First-principles data

According to PET-OMat-S (machine-learned potential), Pr2Zr2O5S2 (space group I4/mmm, no. 139) (biaxial ε_∥ = -3%, (001) plane) has an average volume per atom of 17.4 Å3/atom.
According to AM05, ReMn2Ga (space group Fm-3m, no. 225) has an average volume per atom of 12.0 Å3/atom.
According to AM05, GaGeBi2 (space group Fm-3m, no. 225) (remark: doubtful) has a DOS within ~0.2 eV of E_F of 0.596 states/eV per atom and an average electron speed at the Fermi level of 9.922 10⁵ m/s.
According to r2SCAN, Sc3C2 (space group P-3m1) has an average volume per atom of 16.6 Å3/atom.
According to r2SCAN, BaFeSeO6 (space group P312, no. 149) has an average volume per atom of 13.5 Å3/atom.
According to PBEsol, FrRbK2Cl4 (space group P2/m, no. 10) has an E_f of -1.95 eV per atom.
At the rev-vdW-DF2+U level, Cu2ZnSiSSe3 (space group P1) shows a m_e* of 0.15 m0.
At the vdW-DF-C09 level, Cu2Bi (space group P6_3/mmc, no. 194) shows a DOS within ~0.2 eV of E_F of 0.384 states/eV per atom.
According to TM, TlBiF6 (space group R-3, no. 148) has a hole effective mass (harmonic mean over directions) of 4.309 m0.
According to r2SCAN, Ge7Si4C3 (space group R3m, no. 160) has a unit-cell parameter a of 3.641 angstrom, a cell parameter along the c axis of 62.92 angstrom, a density ρ of 4.529 g/cm^3 and an average nearest-neighbor distance of 2.126 angstrom.
At the PBEsol level, AuCuIn2 (space group P-6m2, no. 187) (remark: doubtful) shows an average electron speed at the Fermi level of 9.341 10⁵ m/s.
According to PET-OMAD-S (machine-learned potential), YPd2Zn (space group R-3m, no. 166) has a lowest ω_opt(Γ) (< 0 if imaginary) of 80.57 cm-1.
According to r2SCAN, Al4SnSb2Se (space group I-42m, no. 121) has an elastic modulus C13 of 39.06 GPa, an elastic modulus C33 of 82.04 GPa, an elastic modulus C44 of 38.66 GPa, a ν_VRH of 0.261, a polycrystalline longitudinal sound velocity of 4.837 km/s and a transverse wave speed c_T in a polycrystalline solid of 2.751 km/s.
At the r2SCAN level, Ge4STe3 (space group R3m) shows a bulk modulus K of 35 GPa.
At the HSE12+SOC level, CoIrGeSi3 (space group R3m, no. 160) shows an average volume per atom of 14.1 Å3/atom.
At the PBEsol level, B19 VPt (external pressure of 2.5 GPa) shows a theoretical band-gap energy of 0.00 eV.
According to PBEsol, Cd5Cu3 (space group I4mm, no. 107) has a DOS within ~0.2 eV of E_F of 0.243 states/eV per atom.
According to r2SCAN+D3(BJ), HfSn3S8 (space group P3m1, no. 156) (at the lattice parameters of TiSn3S8) has an average nearest-neighbor distance of 2.546 angstrom and a ⟨d⟩ from the Hf site to its 6 NNs of 2.529 angstrom.
At the HSE06 level, ErPdAs2 (space group P4/nmm, no. 129) (at the lattice parameters of UPdAs2) shows a theoretical band-gap energy of 0.00 eV.
At the TASK level, SrAgAuSiTe3Se (space group P1) shows a theoretical band-gap energy of 1.47 eV.
According to PBEsol, PdFeO2 (space group R-3m, no. 166) (at the lattice parameters of PdCoO2) has a total magnetic moment per atom of 0.26 μB/atom.
According to HISS, ZrPd5Ga (space group P4/mmm) (-1% uniaxial strain along [001]) has a theoretical band-gap energy of 0.00 eV.
At the MACE-MPA-0 (machine-learned potential) level, NaP3O8 (space group C2/m, no. 12) (remark: without LO-TO splitting) shows an ω_max(Γ) of 1236 cm-1.
At the HSE12 level, Mg3Pd4Ga2 (space group P-3m1, no. 164) (under biaxial strain of +2.4% in the (0001) plane, other dimensions fixed) (remark: doubtful) shows a DOS within ~0.2 eV of E_F of 0.279 states/eV per atom and a strain-induced change in total energy of 14.38 meV/atom.